Calculated properties

Compound  System  Method  Remark  Result
reaction N2H4* + F* → NH2NH* + HF* on the Mo(111) surface  -  rev-vdW-DF2  not checked against measurements  reaction energy at infinite separation of the adsorbed species 0.36 eV
amorphous SiO2 film surface with an areal OH density of 4.1/nm²  reaction O-[C2H6ClSi]* + MoCl5 → O-MoCl4* + [C2H6ClSi]Cl at a full inhibitor layer of dichlorodimethylsilane (bound by SiMe2Cl2 + H* → SiC2H6Cl* + HCl; 2.8 per nm²), A = 1.45 nm² per cell  optB88-vdW//r2SCAN+rVV10  not checked against measurements; one patch of a glass that a learned potential made; the slab has a lower form  reaction energy from the separated reactants to the adsorbed products -0.39 eV; overall reaction energy, separated reactants to separated products 0.26 eV